Calculated properties

Formula  Space group  Case  Functional  Remark  Result
wurtzite zinc(II) oxide  P6_3mc, no. 186  complex formed by H in an interstitial position and a Sn dopant on a Zn site, net magnetization 1 μB (q = +2), 0 μB (q = +1)  DFT-HSE06  one charge is never the lowest (negative U); the pair isn't bound at some charges  double donor level (+/2+) above Ev 0.91 eV; double donor level (+/2+) below Ec 1.63 eV
monoclinic arsenic(III) selenide (As2Se3)  C2/m, no. 12  Sr dopant on an As site, Wyckoff position 4i, 3-fold coordinated by Se, average bond length 2.47 Å  DD-RSH-CAM + a hydrogenic model with r²SCAN's band mass  this method missed its lab check  acceptor level (-/0) above Ev 0.00 eV; acceptor level (-/0) below Ec 0.94 eV
cubic gallium(III) arsenide  -  complex formed by a Zn dopant on a Ga site and As on the Ga site, most stable configuration of each charge state  DFT-HSE06  -  donor level (0/+) above Ev 0.73 eV; pressure derivative of the (+1/0) level position above the valence-band maximum 16 meV/GPa; shift per unit pressure of the (+1/0) trap depth measured from the conduction band edge, EC − ET 101 meV/GPa
MgZnSe2  P-4m2  P on Zn's site, an ordered alloy  DFT-HSE06  the host's gap may be too narrow  donor level (0/+) above Ev 1.75 eV; donor level (0/+) below Ec 1.19 eV; acceptor level (-/0) above Ev 2.29 eV; acceptor level (-/0) below Ec 0.65 eV
hafnon (hafnium orthosilicate)  -  Co dopant on a Hf site, net magnetization 3 μB (q = -2), 2 μB (q = -3)  DFT-r2SCAN  the host itself traps this carrier about as well; this method missed its lab check  triple acceptor level (3-/2-) above Ev 5.97 eV; triple acceptor level (3-/2-) below Ec 0.03 eV
magnesium aluminum oxide spinel  -  W in an interstitial position  r²SCAN with HSE06 band edges  a lower state may be missing; the guest may have taken a host atom's site; spin-orbit coupling matters here, and is left out; less sure for a partly filled d or f shell; an unsure finite-size correction; the host's gap may be too narrow  transition level (5+/6+) above Ev 0.92 eV; transition level (5+/6+) below Ec 6.26 eV; transition level (4+/5+) above Ev 1.90 eV; transition level (4+/5+) below Ec 5.28 eV
triclinic Ge4 S3 Se1  P-1, no. 2  Sn dopant on a S site, atomically ordered alloy, substitution at the 2i Wyckoff site, 3 neighbouring Ge atoms, average site–Ge distance 2.43 Å  r²SCAN+rVV10 with HSE06 band edges  -  donor level (0/+) above Ev 0.32 eV; donor level (0/+) below Ec 1.30 eV
rhombohedral bismuth triselenide  -  F in an interstitial position  DFT-HSE06  a lower state may be missing; spin-orbit coupling matters here, and is left out; this method missed its lab check  transition level (-/+) above Ev 0.38 eV; transition level (-/+) below Ec 0.46 eV
zinc-blende CdTe  F-43m  vacancy of Cd next to a vacancy of Te, in its lowest form at each charge  DD-r²SCAN  not checked against measurements  transition level (0/2+) above Ev 0.12 eV; pressure derivative of the (+2/0) level position above the valence-band maximum -90 meV/GPa; shift per unit pressure of the (+2/0) trap depth measured from the conduction band edge, EC − ET 174 meV/GPa
monoclinic Al7 N8 Sc1  Cm, no. 8  Au dopant on an Al site, ordered alloy, Wyckoff position 2a, coordinated by 4 N at an average distance of 1.91 Å  DFT-HSE06  spin-orbit coupling matters here, and is left out; less sure for a partly filled d or f shell; a charge may not be stable; the carriers may be the host's own; the host's gap may be too narrow  transition level (+/4+) above Ev 0.23 eV; transition level (+/4+) below Ec 5.12 eV
HZO (HfZrO4)  Pc, no. 7  Sb dopant on a Hf site, net spin moment: 1 μB for charge -2, 0 μB for charge -3, metastable defect configuration for charge -3  DFT-r2SCAN  one charge is never the lowest (negative U); the same atoms are lower as another defect; this method missed its lab check  triple acceptor level (3-/2-) above Ev 4.21 eV; triple acceptor level (3-/2-) below Ec 0.26 eV
cubic Mg1 Se4 Zn3  P-43m, no. 215  Ta in an interstitial position, alloy with an ordered atomic arrangement  r²SCAN with HSE06 band edges  a lower state may be missing; spin-orbit coupling matters here, and is left out; less sure for a partly filled d or f shell; an unsure finite-size correction; the host's gap may be too narrow  triple donor level (2+/3+) above Ev 0.54 eV; triple donor level (2+/3+) below Ec 2.10 eV
m-zirconium oxide  -  complex formed by a Nb dopant on a Zr site and a Ge dopant on a Zr site, most stable configuration of each charge state  DFT-HSE06  its two charges lie on unlike sites or axes; not checked against measurements  transition level (-/+) above Ev 3.68 eV; pressure derivative of the (+1/-1) level position above the valence-band maximum 36 meV/GPa; shift per unit pressure of the (+1/-1) trap depth measured from the conduction band edge, EC − ET -39 meV/GPa
isolated Fe adatom on an unsupported hBN monolayer  -  -  dielectric-dependent range-separated hybrid r²SCAN  such values missed their lab check  donor level (0/+) above Ev 2.69 eV; vacuum-aligned ε(+1/0) -5.16 eV; acceptor level (-/0) above Ev 6.50 eV; vacuum-aligned ε(0/-1) -1.35 eV
an extra Y atom in amorphous AlN  -  mean over cells' lowest sites  PBEsol on r²SCAN geometries  not checked against measurements; a learned potential made the glass; a charge between them is left out, as it didn't stay on the guest  transition level (+/3+) above Ev 0.79 eV
substitutional As on the Sn site in freestanding 1T-SnSe2 monolayer  -  -  dielectric-dependent range-separated hybrid r²SCAN  such values missed their lab check  donor level (0/+) above Ev 0.70 eV; donor level (0/+) below Ec 1.67 eV; vacuum-aligned ε(+1/0) -6.35 eV; acceptor level (-/0) above Ev 1.32 eV; acceptor level (-/0) below Ec 1.04 eV; vacuum-aligned ε(0/-1) -5.73 eV